Task: estimate the DFT (PBEsol) result for Au₂Mo (space group P6/mmm, hexagonal).
Answer: electronic density of states near the Fermi level (within about 0.2 eV) 1.093 states/eV per atom, avg. Fermi velocity vF 2.909 10⁵ m/s, spin polarisation of the electronic states near the Fermi level 10.52 % and largest atomic spin magnetic moment 0.209 μ_B

Task: estimate the DFT (PBEsol) result for HfFeHg4 (space group F-43m).
Answer: electronic density of states near the Fermi level (within about 0.2 eV) 0.620 states/eV per atom, spin polarisation of the electronic states near the Fermi level -9.03 % and largest atomic spin magnetic moment 2.845 μ_B

Task: estimate the rSCAN result for Al₂In₃N₄Sb (space group R3m, rhombohedral).
Answer: electronic density of states near the Fermi level (within about 0.2 eV) 0.110 states/eV per atom

Task: estimate the DFT (LDA) result for VCrGaC (space group P-3m1).
Answer: electronic density of states near the Fermi level (within about 0.2 eV) 0.553 states/eV per atom